DFT results

With rev-vdW-DF2, we obtain for the adsorption system BHOC(CH3)(CHC(CH3)(O)) on copper (111) (remark: some starts fell apart, so it may be short-lived) a shortest bond from adsorbate B to surface Cu of 2.11 Å, a shortest bond from adsorbate H to surface Cu of 1.81 Å, a B-H bond length within the adsorbate of 1.27 Å, a B-O bond length within the adsorbate of 1.40 Å, a longest O-C bond length within the adsorbate of 1.36 Å and a longest C-C bond length within the adsorbate of 1.51 Å.